ε-LiVO₅P by hybrid DFT (HSE06) -> calculated band gap 3.21 eV
Mg₆SeS₅ in C2/m, monoclinic by GW (G0W0@r2SCAN) -> calculated band gap 4.46 eV
SnZn₅Ag₆ in P2/m, monoclinic by DFT (r2SCAN) -> calculated band gap 0.00 eV
In4Sn3O12 in P-1 by GW (G0W0@r2SCAN) -> calculated band gap 3.06 eV; vs observed: In4Sn3O12 (phase not stated): optical gap 3.5 eV (film, 1e+21 carriers per cm³, 298 K, rough value, sputtered at room temperature, degenerate n-type, optical transmission)
Pu₃PbRb₂O₁₂ in R-3m, rhombohedral by DFT (r2SCAN) -> calculated band gap 1.09 eV
TiFrTe₂ in C2/c, monoclinic by hybrid DFT (HSE06) -> calculated band gap 1.87 eV
C₉H₈Br₂O₃ in P2₁, monoclinic by hybrid DFT (HSE06) -> calculated band gap 3.24 eV
UBi₂Ag₂S₆ in C2/m, monoclinic by hybrid DFT (HSE06) -> calculated band gap 1.78 eV